[SOGGA] NbVMo3 in C2/c, W substituting for Mo (next to 7 Mo, 6 Nb and 1 V), 1 in 18 (remark: doubtful: it includes the strain energy of another functional's geometry): energy of substitution = 0.00 eV
[SevenNet-0 (machine-learned potential)] A15 triniobium germanide in Pm-3n, Gd substituting for Nb, 1 in 24: energy of substitution = 0.78 eV
[PET-MAD-S 1.6 (machine-learned potential)] In2AlPSb2 in Cm, Ga substituting for Al (next to 2 P and 2 Sb), 1 in 6: energy of substitution = 0.29 eV
[DFT (r2SCAN)] LiNbO3-type zinc metatitanate in R3c, Pb substituting for Ti, 1 in 8: energy of substitution = 7.51 eV
[hybrid DFT (HSE06)] titanium monosulphide in P-6m2, Cl substituting for S, 1 in 27 (remark: doubtful: it includes the strain energy of another functional's geometry): energy of substitution = 1.65 eV
[hybrid DFT (HSE06)] FeNiB in Pnma, C substituting for B, 1 in 8: energy of substitution = 1.87 eV
[r2SCAN+SOC] Ta2Nb5 in C2/m, Mo substituting for Nb (next to 9 Nb and 5 Ta), 1 in 20 (remark: doubtful: it includes the strain energy of another functional's geometry): energy of substitution = -0.22 eV
[r2SCAN+rVV10] Co2AlSi2 in P-3m1, Sb substituting for Al, 1 in 6 (remark: doubtful: it includes the strain energy of another functional's geometry): energy of substitution = 2.49 eV
[hybrid DFT (HSE06)] Zr5Pb3Te in P63/mcm, Ti substituting for Zr (8-fold site), 1 in 20: energy of substitution = 0.76 eV
[DFT (r2SCAN)] SrCu7O12 in Im-3, Ni substituting for Cu (4-fold site), 1 in 14: energy of substitution = -0.74 eV
[r2SCAN+D3(BJ)-ATM] Ca6Si2O in P21/c, Sr substituting for Ca (site 1 of 3), 1 in 24 (remark: doubtful: it includes the strain energy of another functional's geometry): energy of substitution = 0.31 eV
[r2SCAN+rVV10] HHgOF in P212121, N substituting for O, 1 in 8: energy of substitution = 3.67 eV
[optB88-vdW] HfZrSi2 in Amm2, As substituting for Si (next to 4 Hf, 2 Si and 3 Zr), 1 in 12 (remark: doubtful: it includes the strain energy of another functional's geometry): energy of substitution = 0.53 eV
[r2SCAN+D3(BJ)] W2SSeTe2 in P3m1, Cl substituting for S, 1 in 4: energy of substitution = 1.37 eV
[r2SCAN+rVV10] Fe3PtN in R-3m, P substituting for N, 1 in 7: energy of substitution = 2.30 eV
[PET-OMAD-S (machine-learned potential)] Ta7WC4 in Pm, vanadium substituting for Ta (site 5 of 7), 1 in 14: energy of substitution = 0.32 eV
[DFT-PBEsol] SmSeO3Cl in Pnma, Y substituting for Sm, 1 in 4: energy of substitution = -1.19 eV
[TM] CsRbCd2Sb2 in P4mm, Si substituting for Sb (site 1 of 2), 1 in 8 (remark: doubtful: it includes the strain energy of another functional's geometry): energy of substitution = 1.60 eV
[DFT (LDA)] Ti3Zn3N in Fd-3m, In substituting for Zn (6-fold site), 1 in 12 (remark: doubtful: it includes the strain energy of another functional's geometry): energy of substitution = 0.51 eV
[PET-OMat-S (machine-learned potential)] A15 Ti3Pd, Nb substituting for Ti, 1 in 24: energy of substitution = 0.16 eV
[DFT (LDA)] Al4Zr2C5 in C2/m, Cu substituting for Al (site 2 of 2), 1 in 12 (remark: doubtful: it includes the strain energy of another functional's geometry): energy of substitution = 2.97 eV
[PET-OMat-S (machine-learned potential)] Au5CuBi in P4/mmm, Ag substituting for Cu, 1 in 4: energy of substitution = -0.05 eV
[SevenNet-0+D3(BJ) (machine-learned potential)] Mg3Cd4S6Se in Cm, As substituting for S (site 2 of 6), 1 in 12: energy of substitution = 2.62 eV
[DFT-PBEsol] BaHBr2 in P2/m, Sr substituting for Ba (10-fold site), 1 in 8: energy of substitution = 0.40 eV
[MACE-MPA-0 (machine-learned potential)] cubic Laves phase NbCr2, In substituting for Cr, 1 in 16: energy of substitution = 1.13 eV
[DFT-PBEsol] Sr3Mg2 in P4/mbm, Zr substituting for Sr (4-fold site), 1 in 18 (remark: doubtful): energy of substitution = 2.11 eV
[DFT (r2SCAN)] AuCu I, Zn substituting for Cu, 1 in 16: energy of substitution = -0.38 eV
[hybrid DFT (HSE06)] cubic zirconium pyrovanadate in Pa-3, As substituting for O (next to 1 V), 1 in 28: energy of substitution = 5.74 eV
[rev-vdW-DF2] RuRh5Al6 in Immm, Ge substituting for Al (next to 6 Rh and 2 Ru), 1 in 12 (remark: doubtful: it includes the strain energy of another functional's geometry): energy of substitution = 1.83 eV
[DFT (r2SCAN)] titanium(II) oxide in P-62m, Ni substituting for Ti (6-fold site), 1 in 18: energy of substitution = 4.00 eV
[DFT (r2SCAN)] MgCdZnSe3 in P3m1, P substituting for Se (next to 1 Cd and 3 Mg), 1 in 12: energy of substitution = 2.88 eV
[PET-MAD-S 1.6 (machine-learned potential)] CdGaSbTe in R3m, Al substituting for Ga, 1 in 7: energy of substitution = -0.16 eV